wurtzite ZnO (P63mc), Pt on Zn's site, charge +2, spin 1, about C3v symmetry, nucleus: Zn with 4 O at 1.94 to 2.02 Å, 3.36 Å from the atom with the most spin, mean of 6 alike
functional: DD-PBE0 on HSE06 geometries
remark: the ground state is unsure
eQV_zz/h (⁶⁷Zn): 17.3 MHz
N↑ − N↓ in the atom's Voronoi cell: 0.009 electrons

InGaZnO4 (P2/m), Sb on Ga's site, Ga and Zn ordered in rows, charge +1, spin 1/2, about Cs symmetry, nucleus: Zn with 4 O at 1.95 to 2.03 Å, 3.25 Å from the atom with the most spin, mean of 2 alike
functional: DD-PBE0 on HSE06 geometries
remark: this charge is never the stable one
eQV_zz/h (⁶⁷Zn): 11.0 MHz
N↑ − N↓ in the atom's Voronoi cell: 0.013 electrons